rMS-RPBEl gives Cd substituting for Au (site 1 of 3) in Ba4SrAu5 (P4/mmm) (10% Cd) an average DOS within approximately ±0.4 eV of the Fermi level of 0.733 states/eV per atom. HSE predicts that Sn substituting for Hf (site 2 of 2) in Hf5NbN6 (R32) (10% Sn) has an average DOS within approximately ±0.4 eV of the Fermi level of 0.223 states/eV per atom. HSE predicts that Cu substituting for Co in CoAl5 (I4/mcm) (1 in 4) has an average DOS within approximately ±0.4 eV of the Fermi level of 0.252 states/eV per atom. BEEF-vdW gives Hf$_2$NbWC$_4$ (P$\bar{1}$, no. 2) an average DOS within approximately ±0.4 eV of the Fermi level of 0.320 states/eV per atom. GGA-PBEsol gives Ti$_2$WSi$_2$ (P4/mbm, no. 127) an average DOS within approximately ±0.4 eV of the Fermi level of 0.466 states/eV per atom, a Hill shear modulus of 126.2 GPa, a Young's modulus (Voigt–Reuss–Hill average) of 310.8 GPa, an elastic tensor component C$_{11}$ of 387.3 GPa, an elastic tensor component C$_{13}$ of 117.9 GPa and an elastic tensor component C$_{33}$ of 252.1 GPa. r2SCAN+SOC predicts that neutral interstitial Ar in Mg$_{15}$Sb (P$\bar{6}$m2, no. 187) (48 atoms per supercell) has an average DOS within approximately ±0.4 eV of the Fermi level of 0.370 states/eV per atom. r2SCAN+rVV10 gives Mn incorporated on the Sb sublattice (site 3 of 3) in delta-Sb$_2$Te (sublattice concentration 1/24) an average DOS within approximately ±0.4 eV of the Fermi level of 0.203 states/eV per atom, a spin polarisation in the vicinity of the Fermi level of 24.00 %, a net spin magnetic moment per cell of 4.592 μ_B and a maximum local spin moment of 4.371 μ_B. HSE predicts that Hg substituting for Al (site 1 of 2) in D022 TiAl3 (I4/mmm) (1 in 27) has an average DOS within approximately ±0.4 eV of the Fermi level of 0.370 states/eV per atom. rVV10 gives a neutral missing Te atom (site 2 of 3) in Pt$_5$S$_4$Se$_3$Te$_3$ (P3m1, no. 156) (45 atoms per supercell) (remark: doubtful: the average over energy may be far from the value at the Fermi level itself, and can even change the other way) an average DOS within approximately ±0.4 eV of the Fermi level of 0.361 states/eV per atom. r²SCAN gives Zn incorporated on the Cu sublattice (site 2 of 3) in Co$_2$NiCu$_3$Al$_6$ (Cm, no. 8) (sublattice concentration 1/9) an average DOS within approximately ±0.4 eV of the Fermi level of 0.287 states/eV per atom, a spin polarisation in the vicinity of the Fermi level of -11.25 % and a maximum local spin moment of 0.757 μ_B. GGA-PBEsol gives Sc$_4$P$_3$Se (Pm$\bar{3}$m, no. 221) an average DOS within approximately ±0.4 eV of the Fermi level of 0.232 states/eV per atom, a Hill shear modulus of 67.98 GPa, a Young's modulus (Voigt–Reuss–Hill average) of 167.3 GPa, an elastic tensor component C$_{11}$ of 238.4 GPa, an elastic tensor component C$_{12}$ of 35.83 GPa and an elastic tensor component C$_{44}$ of 51.80 GPa. HSE12s predicts that a neutral Ga-on-Sn antisite in Ti$_6$GaSn$_2$ (P31m, no. 157) (27 atoms per supercell) has an average DOS within approximately ±0.4 eV of the Fermi level of 0.682 states/eV per atom.